DFT results

Compound; Symmetry; System; Method; Result
CdHgSe₂; Cm, monoclinic; -; LDA; formation energy -0.36 eV/atom
chalcopyrite zinc silicon nitride; -; at 1.5 gigapascals; r2SCAN; "lattice constant a 4.434 Å; lattice constant c 8.282 Å; density 4.955 g/cm³; mean distance to the nearest neighbour 1.816 Å; shortest distance from Si to its first shell of neighbours 1.743 Å; longest distance from Si to its first shell of neighbours 1.743 Å"
La2Zn3Cd; P-6m2; -; HSE06; calculated band gap 0.00 eV
Al₅As₂Sb₃; R3m, rhombohedral; -; r2SCAN; lowest optical phonon at the zone centre (negative if imaginary) 42.15 cm⁻¹
HP1-silicon(IV) sulfide; -; at 2 gigapascals; r2SCAN50; calculated smallest direct gap 6.575 eV
Cd₂ZnSSe₂; P3m1, trigonal; -; PBEsol; lowest optical phonon at the zone centre (negative if imaginary) 23.51 cm⁻¹
Ba₄Cu₂AsP; P2/m, monoclinic; keeping the Ba₄Au₂AsP lattice; vdW-DF-cx; calculated smallest direct gap 0.783 eV
Ta₆NiPt₃; Amm2, orthorhombic; (100) in-plane biaxial strain of +1.5%, no out-of-plane cell relaxation; PET-OMat-S (machine-learned potential); "energy relative to the unstrained cell 11.05 meV/atom; mean in-plane stress, positive in tension 6.751 GPa"